Calculated properties

Calculations on InAs0.9375Sb0.0625/AlSb on GaSb(110) with HSE06 + SOC yield a conduction band offset ΔE$_{c}$ (positive if lower in InAs$_{0.9375}$Sb$_{0.0625}$) of 1.391 eV, a valence band offset ΔE$_{v}$ (positive if lower in AlSb) of -0.167 eV, a computed energy gap of InAs$_{0.9375}$Sb$_{0.0625}$ of 0.209 eV and a computed energy gap of AlSb of 1.433 eV.
With HSE06 + SOC, we obtain for the Al$_{0.9375}$Ga$_{0.0625}$As–In$_{0.6875}$Ga$_{0.3125}$P heterointerface (substrate: GaAs(001)) a conduction band offset ΔE$_{c}$ (positive if lower in Al$_{0.9375}$Ga$_{0.0625}$As) of -0.194 eV, a valence band offset ΔE$_{v}$ (positive if lower in In$_{0.6875}$Ga$_{0.3125}$P) of -0.104 eV, a computed energy gap of Al$_{0.9375}$Ga$_{0.0625}$As of 1.968 eV and a computed energy gap of In$_{0.6875}$Ga$_{0.3125}$P of 1.670 eV.